First-principles data

| Compound | Space group | Case | Method | Result |
|---|---|---|---|---|
| GaB2As2Sb | P3m1 | - | PET-MAD-S 1.6 (machine-learned potential) | minimum optical phonon frequency ω_min at the Γ point (imaginary modes negative) 67.98 cm⁻¹; κ_l,avg (300 K) 52.67 W m⁻¹ K⁻¹; phonon thermal conductivity perpendicular to the c-axis at 300 K 61.08 W m⁻¹ K⁻¹; c-axis phonon thermal conductivity κ_ph at T = 300 K 35.85 W m⁻¹ K⁻¹; average lattice thermal conductivity of the isotopically pure crystal at 300 K 54.97 W m⁻¹ K⁻¹ |
| Ga5P3Sb2 | R3m | - | r²SCAN | minimum optical phonon frequency ω_min at the Γ point (imaginary modes negative) 39.16 cm⁻¹; κ_l,avg (300 K) 21.12 W m⁻¹ K⁻¹; phonon thermal conductivity perpendicular to the c-axis at 300 K 24.41 W m⁻¹ K⁻¹; average lattice thermal conductivity of the isotopically pure crystal at 300 K 21.73 W m⁻¹ K⁻¹ |
| L12 HfPt3 | Pm-3m | - | LDA | minimum optical phonon frequency ω_min at the Γ point (imaginary modes negative) 119.6 cm⁻¹ |
| kesterite MgCu2SnSe4 | - | strained +3% in shear between [110] and [001] | SevenNet-0 (machine-learned potential) | minimum optical phonon frequency ω_min at the Γ point (imaginary modes negative) 47.17 cm⁻¹ |